Simulation summary

compound; symmetry; case; method; remark; result
orthorhombic S2TeZn3; Imm2, #44; neutral Zn vacancy (next to 3 S and 1 Te), supercell size: 30 atoms; hybrid DFT (HSE06); doubtful: the k-mesh, or the interpolation on it, may be too coarse; "computed widest gap near the Fermi level 2.093 eV; computed gap between filled and empty levels 0.000 eV"
trigonal AuBiIn(11-20); P3m1, #156; 7.0 Å slab; MACE-MPA-0 (machine-learned potential); -; surface energy 0.40 J/m2
NbAu4Ag; P4/mmm; neutral Au vacancy (next to 8 Au and 4 Nb), 24-atom cell; SCAN; -; density of states within about 0.4 eV of the Fermi level 0.500 states/eV per atom
LaScFe2O6; R3; neutral Sc-on-Fe antisite (site 1 of 2), 40-atom cell; r²SCAN+rVV10; -; "net spin moment of the cell 35 μB; largest spin moment on one atom 4.016 μB"
tetragonal HfMg3Zr12; P4/mmm, #123; neutral Zr vacancy (site 4 of 5), supercell size: 32 atoms; DFT (PBEsol); -; density of states within about 0.4 eV of the Fermi level 1.170 states/eV per atom
tetragonal In4Pd(101); P4/nbm, #125; 8.5 Å slab; rMS-RPBEl; doubtful: it includes the strain energy of another functional's geometry; surface energy 0.56 J/m2
omega-phase titanium; -; Al on a lattice site (14-fold site), sublattice concentration 1/36; r²SCAN+D3(BJ)-ATM; -; substitution energy -0.93 eV
CoPt4Cu5; P-1; (001) surface, 11.3 Å film; DFT (r2SCAN); -; "mean distance to the nearest neighbour 2.515 Å; distance between the film's outermost nuclei 9.987 Å; shortest distance between two atoms 2.467 Å"
orthorhombic GaMgNO(100); Pca21, #29; 14.0 Å slab; DFT (r2SCAN); -; electron affinity 3.03 eV
orthorhombic MgO3Sn2; Pmmn, #59; two-dimensional crystal, 1 layer thick; r²SCAN+D3(BJ); doubtful; hole mass (harmonic mean over directions) 4.687 m_e
trigonal As2Hg(11-20); P-3m1, #164; 9.2 Å slab; DFT (PBEsol); -; ionization energy 4.71 eV
Pd12Zn3Bi; P4/mmm; Al substituting for Zn (site 2 of 2), 1 in 6; AM05; -; density of states within about 0.4 eV of the Fermi level 0.755 states/eV per atom
tetragonal CaMg5Y4; P4/mmm, #123; -; MS-PBEl; -; density of states within about 0.4 eV of the Fermi level 0.934 states/eV per atom
cubic PdPt3Sn8; Pm-3m, #221; -; LAK; doubtful; density of states within about 0.4 eV of the Fermi level 0.367 states/eV per atom
ilmenite-type zinc metastannate(0001); -; 18.7 Å slab; DFT-LDA; -; ionization energy 7.22 eV
KOsOBr4; C2/m; sheet, 1 layer; r²SCAN+rVV10; -; cleavage energy 0.26 J/m2
EuIn2Ir4Ge4; I-42m; (100) surface, 10.4 Å film; DFT (r2SCAN); -; "density of states within about 0.2 eV of the Fermi level 0.666 states/eV per atom; spin polarisation near the Fermi level 40.97 %; largest spin moment on one atom 6.931 μB"
cubic Cr4GaNb; F-43m, #216; -; DFT (r2SCAN); -; lattice constant a 6.794 Å
monoclinic Br2ClRb(010); Cm, #8; 7.7 Å slab; DFT-LDA; -; ionization energy 5.99 eV
Mg6CoSn2; P-62m; neutral Sn-on-Mg antisite (13-fold site), 27-atom cell, from the pure elements; DFT (PBEsol); doubtful: a label or description may not fit the structure that was computed; formation energy -0.04 eV
Sc2PdAg; Fm-3m; (110) surface, 9.4 Å film; PET-OMAD-S (machine-learned potential); -; surface energy 1.19 J/m2
trigonal PtY3Zn2(11-20); P-3m1, #164; 9.8 Å slab; DFT (r2SCAN); -; "mean distance to the nearest neighbour 2.895 Å; distance between the film's outermost nuclei 7.697 Å; shortest distance between two atoms 2.773 Å"
orthorhombic PSbSr2Zn; Ima2, #46; -; BEEF-vdW; doubtful: it includes the strain energy of another functional's geometry; energy of mixing from Sr2ZnSb2 and Sr2ZnP2 in the Ibam structure 39.28 meV/atom
monoclinic Hf3N8Nb2Zr3; C2/m, #12; neutral N vacancy (site 3 of 4), supercell size: 48 atoms; DFT (r2SCAN); -; density of states within about 0.4 eV of the Fermi level 0.329 states/eV per atom